First-principles data

Within DFT (r2SCAN), the S(C)-V(Si) associate in 4H-silicon carbide (hk configuration, Si(h) and C(k) sites, total magnetic moment 1 μ_B for q = +1 and 2 μ_B for q = 0) (remark: the spin is unsure; may be a broken-symmetry spin state; such values missed their lab check) is found to have an emission width at 0 K (electron capture at charge +1) of 0.31 eV and an emission width at 0 K (hole capture at charge 0) of 0.35 eV.